Within DFT-HSE06, Pt on Ta's site in Aurivillius-phase SrBi2Ta2O9 (Cmc21) (with the pure elements as reservoirs) (remark: a hybrid suits this metal reservoir poorly; not checked against measurements) is found to have a formation energy with Fermi level in mid gap of 9.41 eV, a most stable charge with Fermi level in mid gap of -1 e, a formation energy with Fermi level at valence band top (charge +4) of 8.13 eV, a formation energy with Fermi level at valence band top (charge +1) of 9.59 eV, a formation energy with Fermi level at valence band top (charge 0) of 10.29 eV and a formation energy with Fermi level at valence band top (charge -1) of 11.29 eV.
Within r2SCAN with a full core hole, an O atom (neighbours Ga at 1.85 Å (which has 4 O), Zn at 1.94 Å (4 O), Zn at 1.99 Å (4 O); 2.36 Å from the defect) at an O vacancy (charge +2; the missing O was bonded to 1 Ga and 2 Zn; nearest metals Zn at 2.0 Å, Zn at 2.7 Å, Ga at 2.7 Å, Zn at 2.8 Å and Zn at 3.0 Å) in amorphous gallium-zinc oxide (1:5 Ga:Zn) (remark: such values missed their lab check; a learned potential made the glass; includes a lasting rearrangement of the glass) is found to have a shift of the onset of the O K-edge absorption (relative to the same atom without the defect) of -0.13 eV and a shift of the centroid of the O K-edge absorption (relative to the same atom without the defect) of 0.18 eV.
Within DFT-r2SCAN, 4H-SiC (P63mc) with Cd on 6.25% of the Si sites (3.0×10²¹ cm⁻³) (periodic array of neutral dopants, site beside 4 C (hexagonal), at the undoped r2SCAN lattice, site symmetry 3m, no spin-orbit coupling) (remark: not checked against measurements; another form is close in energy, and other methods may prefer it) is found to have a magnetic moment per dopant of 0.32 μB, a magnetic moment on Cd of 0.04 μB and a magnetic moment on Cd's neighbors of 0.16 μB.
diffusion of the pair of substitutional Ru and a vacancy on Ni sites along the (110) twin boundary in MnP-type NiSi was studied in DFT-r2SCAN (remark: not checked against measurements), where its migration barrier (along [001]) equals 2.46 eV, its migration barrier (along [1-10]) equals 2.46 eV, its migration barrier in the easiest direction minus the bulk's equals -0.54 eV and its migration barrier in the easiest direction minus the bulk's, plus the segregation energy equals -1.11 eV.